Computed values

NiSiTe in No. 216
functional: r²SCAN
mean atomic volume: 18.4 Å³ per atom

NaSnP in P63mc
functional: r2SCAN+rVV10
remark: without LO-TO splitting
highest Γ-point phonon frequency: 328 1/cm

Cs₂NaGaSb₂ in No. 72
functional: r²SCAN
ε_∞: 7.28

SnSiO4 in I41/amd
functional: a calculation of effective masses (r2SCAN on HSE06's structure, without spin-orbit coupling)
average effective mass of holes: 2.42 m_0
electron DOS mass: 0.31 m_0
m*_e along the lightest axis: 0.31 m_0
heaviest principal electron mass: 0.33 m_0
energy separation to the next conduction band at the CBM: 2.05 eV
valence-band DOS effective mass: 3.01 m_0

ZnBeSe₂ in No. 26
functional: HSE06
calculated bandgap: 3.42 eV

Nb₃Re in No. 123
functional: r²SCAN
crystal density: 11.33 g/cc
cohesive energy (E_coh): 6.92 eV/atom
density of states at the Fermi energy: 0.578 per eV per atom

SnTaO₃F in No. 9
functional: r²SCAN
crystal density: 7.03 g/cc
decomposition energy (negative if stable): 11 meV per atom
cohesive energy (E_coh): 6.05 eV/atom

AgHg2GaTe4 in Pmn21
functional: HSE06+D3
net spin moment: 0.00 μB/atom

BaPbTi₂O₆ in No. 160
functional: r²SCAN
crystal density: 6.96 g/cc
decomposition energy (negative if stable): 8 meV per atom
cohesive energy (E_coh): 6.09 eV/atom

NaSr₂BiS₄ in No. 65
functional: r²SCAN
mean atomic volume: 26.1 Å³ per atom

Ta₃B₄ in No. 71
functional: r2SCAN, from the Fermi surface
mean plasma frequency: 6.03 eV

Rb₆CdBr₈F₃₂ in No. 16
functional: HSE06
calculated bandgap: 4.64 eV

HfTiSi in P4/nmm
functional: r²SCAN
heat of formation: -0.78 eV/atom

Li₄AlH₃O₂ in No. 166
functional: HSE06
calculated bandgap: 4.70 eV

LiBaPO₄ (lithium barium orthophosphate) in No. 159
functional: r²SCAN
mean atomic volume: 14.1 Å³ per atom

RbAsSe₂ in No. 2
functional: r2SCAN+rVV10
crystal density: 4.17 g/cc
cohesive energy (E_coh): 3.02 eV/atom

K2BaCr2O8 in R-3m
functional: r²SCAN
heat of formation: -2.37 eV/atom

cubic cesium lead tribromide in No. 221
functional: HSE06
calculated bandgap: 2.13 eV

Li₆Cd₅ in No. 72, wavelength: 633, thickness: 10
functional: PBEsol, from the optical spectrum
ħω_p (Drude): 4.45 eV

AgPb₂InS₄ in No. 12
functional: r2SCAN+rVV10
static relative permittivity: 43.4

CsTl₃I₄ in No. 65
functional: DD-r2SCANH with spin-orbit coupling
calculated bandgap: 3.30 eV

K₂GeBr₂Cl₂ in No. 55
functional: the Bethe-Salpeter equation (on r2SCAN's bands)
BSE-calculated electron–hole binding energy of the lowest-lying spin-singlet exciton: 0.956 eV
splitting between the lowest singlet and the lowest bright exciton: 463 meV
offset above S_1 of the lowest singlet exciton that is not optically dark: 0.000 meV
first bright exciton's total oscillator strength: 0.16 per nm³
oscillator strength of the first bright exciton along its strongest polarization direction: 0.5 per nm³
E(S_1) − E(T_1): 709.2 meV

ZrNiBe₄ in No. 187
functional: PBEsol
net spin moment: 0.00 μB/atom

Tl₂TeO₃ (thallium(I) tellurite) in No. 14
functional: r2SCAN+rVV10
heat of formation: -1.00 eV/atom

ZrTe₄Se in No. 63
functional: HSE06
calculated bandgap: 0.18 eV

CsCdIBr₂ in No. 123
functional: r2SCAN+rVV10
electron DOS mass: 0.17 m_0
m*_e along the lightest axis: 0.14 m_0
heaviest principal electron mass: 0.19 m_0
energy separation to the next conduction band at the CBM: 4.28 eV
valence-band DOS effective mass: 1.86 m_0
minimum eigenvalue of the hole effective-mass tensor: 0.68 m_0

NaBe4P3 in Cmcm
functional: r²SCAN
ε_∞: 8.32

Mg₂Zn in No. 139
functional: r²SCAN
heat of formation: -0.04 eV/atom

ScSbTe in No. 129
functional: r²SCAN
r2SCAN electron-phonon resistivity at 300 K in the lowest-resistivity direction: 15.34 μΩ cm
maximum-to-minimum directional resistivity ratio from the r²SCAN functional: 14.83
phonon contribution to the resistivity at 77 K (Ziman formula, r2SCAN meta-GGA): 3.85 μΩ cm
r2SCAN phonon-limited TCR at 300 K: 0.35 % per K
r2SCAN Drude scattering time τ at 300 K: 13.2 fs
r2SCAN plasma frequency: 4.08 eV

Ba₁₅Be₄O₁₂Te₇ in No. 166
functional: HSE06
calculated bandgap: 3.21 eV

CsNbMoO₆ in No. 46
functional: r²SCAN
ε_∞: 4.71
wavenumber of the lowest optical phonon at the Γ point: 41 1/cm
ω_max(Γ) with LO–TO splitting: 946 1/cm
average frequency ω_avg of the polar lattice vibrations: 93 1/cm

stibiocolumbite (NbSbO₄)
functional: r2SCAN with independent particles and HSE06's gap
high-frequency dielectric constant ε_∞ in the independent-particle approximation: 5.33
reciprocal dispersive power: 17.5
spread in the absorption edge across light polarizations: 0.06 eV
abs. coeff. (589 nm): 0.00 per μm